Computed values

formula & space group & theory & result \\
\hline
Ag2In2SnS6 & C2/m & r2SCAN meta-GGA & modulus of rigidity 19.5 GPa; tensile modulus 50.3 GPa; Poisson ratio (ν) 0.29; crystal density 5.21 g/cm³; inverse volume compressibility 22.9 GPa; universal elastic anisotropy index 7.0 \\
MgGaGe & R-3m & r2SCAN meta-GGA & per-atom electron population of the occupied Ge(4p) states 3.5; DOS-weighted average of E − EF over occupied Ge 4p states -3.50 eV \\